Calculated properties

Q: What does MACE-MPA-0 (machine-learned potential) give for CdAu2Al (P4/mmm) (remark: doubtful: it relaxed to a cell whose proportions differ from the given one's by over 8%)?
A: The heat of formation is -0.20 eV atom⁻¹.

Q: What does SevenNet-l3i5 (machine-learned potential) give for Si1 Ti2 (I4/mcm)?
A: The heat of formation is -0.66 eV atom⁻¹.